Calculated properties

ScBi (space group Fm-3m) by DFT (LDA) → second-order elastic constant C44 21.70 GPa